| Crystal | Case | Functional | Remark | Result |
|---|---|---|---|---|
| clean (0001) facet of Ru | reaction CH3S* + H2O → MeSH + OH* at a full inhibitor layer of methanethiol (bound by MeSH → CH3S* + ½ H2; 6.3 per nm²), supercell area 1.57 nm², p_gas = 10 Pa | transition-state theory on rev-vdW-DF2//r²SCAN+rVV10 | r2SCAN+rVV10 missed its lab check on layers' densities and losses; a higher saddle may lie on the way | Arrhenius activation energy of the reaction from the adsorbed state (250 °C) 1.03 eV; log10 of the rate constant of the reaction from the adsorbed state in s⁻¹ (250 °C) 1.8; log10 of the reverse rate constant in s⁻¹ (250 °C) 12.7; log10 of the reaction probability per collision (250 °C) -14.3 |
| amorphous Si3N4 with 4.3×10¹⁴ cm⁻² NH2 and 4.3×10¹⁴ cm⁻² NH | reaction N-H* + Ru(EtCp)2 → N-Ru(EtCp)* + EtCpH (Ru(EtCp)2 = bis(ethylcyclopentadienyl)ruthenium) at a full inhibitor layer of 1,2-ethanedithiol (bound by ethanedithiol + NH2* → C2H5S2* + NH3; 3.4 per nm²), less one molecule per cell,, supercell area of 1.16 nm² | r²SCAN+rVV10 | an unconfirmed saddle; one patch of a glass that a learned potential made; the reference layer relaxed to a lower form; the slab has a lower form | Bader charge of the reacting N atom at the transition state -1.59 e; Bader charge of the reacting H atom at the transition state 0.35 e; Bader charge of the reacting Ru atom at the transition state 0.73 e; Bader charge of the reacting C atom at the transition state -0.20 e |
| aminated m-HfO2(001) with 3.8 bridging NH2/nm² and 3.8 bridging OH/nm² | HfCl4 adsorbed, supercell area 1.06 nm², p_gas = 10 Pa | transition-state theory on rev-vdW-DF2//r²SCAN+rVV10 | not checked against measurements; the slab has a lower form | log10 of the equilibrium fractional coverage by the intact molecule, ignoring reactions (250 °C) 0.0 |
| bare TiN(100) surface | full inhibitor layer of 1-hexene (bound by BuCHCH2 → C6H11* + ½ H2), 1.78 nm² surface unit cell, packing density 3.4 molecules/nm² | RPBE//r²SCAN+rVV10 | r2SCAN+rVV10 missed its lab check on layers' densities and losses; its electronic state is in doubt; the full layer is unfavourable at 200 °C and 100 Pa; this layer may not form | mean reaction energy per molecule 1.09 eV |
| clean (111) facet of Cu | reaction Ru(dmpd)2 → Ru(dmpd)* + dmpd* (Ru(dmpd)2 = bis(2,4-dimethylpentadienyl)ruthenium) at a full inhibitor layer of butanethiol (bound by BuSH → C4H9S* + ½ H2; 6.1 per nm²), supercell area of 1.48 nm² | r²SCAN+rVV10 | not checked against measurements; a surface atom is drawn up, over an unknown barrier; from a constrained structure, not a true saddle | transition-state energy (relative to the separated reactants) 4.12 eV; activation barrier (from the adsorbed state) 4.54 eV; shift of the transition-state energy by the inhibitor (inhibited less uninhibited surface, each at its best site) 3.83 eV |
| bare amorphous Al2O3 | bis(ethylbenzene)molybdenum adsorbed, 1.11 nm² cell | rev-vdW-DF2//r²SCAN+rVV10 | this method missed its lab check on desorption; crowded by its periodic images; includes a rearrangement of the surface; one patch of a glass that a learned potential made | molecular adsorption energy (negative if bound) -1.62 eV |
| clean (110) facet of Mo | reaction [C4H7O]* + Ru(tmm)(CO)3 → [C4H7O]Ru(tmm)(CO)2* + CO (Ru(tmm)(CO)3 = tricarbonyl(trimethylenemethane)ruthenium) at a full inhibitor layer of butanal (bound by butanal → C4H7O* + ½ H2; 5.9 per nm²), less one molecule per cell,, supercell area 1.54 nm², p_gas = 10 Pa | transition-state theory on optB88-vdW//r²SCAN+rVV10 | not checked against measurements; from a constrained structure, not a true saddle; with estimated vibrations | log10 of the rate constant of the reaction from the adsorbed state in s⁻¹ (250 °C) -13.3 |
| clean (110) facet of W | reaction MoCl5 → MoCl5* (between the inhibitors) at a full inhibitor layer of 1-octanethiol (bound by OctSH → C8H17S* + ½ H2; 6.1 per nm²), less one molecule per cell,, supercell area of 1.48 nm² | r²SCAN+rVV10 | not checked against measurements; the adsorbed precursor is ionized, so this holds only at about one per cell; the inhibitors move aside, over an unknown barrier; the top may be a constrained point on the way into the layer | activation barrier (from the adsorbed state) 0.41 eV |
| amorphous MoO3 with 4.1 OH per nm² (a model of molybdenum's native oxide) | (1,3-cyclohexadiene)(p-cymene)ruthenium adsorbed, 1.46 nm² cell | transition-state theory on optB88-vdW//r²SCAN+rVV10 | not checked against measurements; one patch of a glass that a learned potential made | Arrhenius activation energy of molecular desorption (250 °C) 1.94 eV; log10 of the rate constant of molecular desorption in s⁻¹ (150 °C) -4.4; log10 of the rate constant of molecular desorption in s⁻¹ (250 °C) 0.0; log10 of the rate constant of molecular desorption in s⁻¹ (350 °C) 3.0; log10 of the rate constant of molecular desorption in s⁻¹ (450 °C) 5.2 |
| Si(100)-(2×1) with Cl-Si-Si-Cl surface dimers (one Cl per dimer atom) | reaction RuCp2 → Ru(C5H5)* + C5H5* (opening one of the surface's Si-Si bonds; RuCp2 = bis(cyclopentadienyl)ruthenium), supercell area of 1.18 nm² | optB88-vdW//r²SCAN+rVV10 | not checked against measurements | reaction energy (from the separated reactants to the adsorbed products) 2.57 eV |
| hydroxylated wurtzite ZnO(0001), with 5.6 bridging OH per nm² | reaction Hf(NMe2)4 → Hf(NMe2)3* + NMe2* (Hf(NMe2)4 = tetrakis(dimethylamido)hafnium) at a full inhibitor layer of (dimethylamino)trimethylsilane (bound by SiMe3(NMe2) + H* → SiC3H9* + C2H7N; 2.8 per nm²), less one molecule per cell,, 1.44 nm² cell, gas at 10 Pa | transition-state theory on rev-vdW-DF2//r²SCAN+rVV10 | not checked against measurements; a lower path may exist; a surface atom is drawn up, over an unknown barrier; from a constrained structure, not a true saddle; the polar slab has an unscreened field; the top may be a constrained point on the way into the layer; with estimated vibrations | log10 of the rate constant of the reaction from the adsorbed state in s⁻¹ (250 °C) 0.1 |
| methylated amorphous SiO2 (a model of SiOCH), with 2.8 Si-CH3 and 1.4 OH per nm², carrying the product of O-H* + Mo(cht)(CO)3 → O-Mo(CO)3(cht·H)* | reaction Mo(CO)3(cht·H)* + H2 → MoH(CO)3* + cht·H2, supercell area of 1.45 nm² | ωB97M-V//r²SCAN+rVV10 | not checked against measurements; one patch of a glass that a learned potential made; the precursor's own reaction is doubtful; the slab may have a lower form | reaction energy (from the separated reactants to the adsorbed products) -0.05 eV; reaction energy (from the separated reactants to the separated products) 0.93 eV; reaction energy (from the separated reactants to the separated products, with the surface annealed) 0.71 eV; desorption energy of the gaseous product 0.98 eV |
| bare RuO2(110) surface | HfCl4 adsorbed, supercell area of 1.18 nm² | optB88-vdW//r²SCAN+rVV10 | not checked against measurements; its electronic state is in doubt; r2SCAN+rVV10's magnetism here may be an artefact | molecular adsorption energy (negative if bound) -3.25 eV |
| amorphous TiO2 with 4.1 OH/nm², functionalized by O-H* + MoO2Br2 → O-MoO2Br* + HBr | reaction MoO2Br* + H2 → MoHOBr(OH)*, supercell area of 1.46 nm² | r²SCAN+rVV10 | one patch of a glass that a learned potential made; the precursor's own reaction is doubtful | Bader charge of the reacting Mo atom at the transition state 2.53 e; Bader charge of the reacting O atom at the transition state -1.04 e |
| Si0.5Ge0.5(100)-p(2×2) (bare surface, buckled dimers) | reaction Si3H8 → Si2H5* + SiH3*, supercell area of 1.22 nm² | r²SCAN+rVV10 | not checked against measurements; one random arrangement of the alloy | reaction energy (from the separated reactants to the adsorbed products) -2.49 eV |
| clean (0001) facet of Co | reaction HfCp2Me2 → C12H15Hf* + H* (by C-H scission; HfCp2Me2 = bis(cyclopentadienyl)dimethylhafnium), supercell area of 0.84 nm² | rev-vdW-DF2//r²SCAN+rVV10 | r2SCAN+rVV10 missed its lab check on barriers; crowded by its periodic images | activation barrier (from the adsorbed state) 0.17 eV; transition-state energy (relative to the separated reactants) -0.84 eV |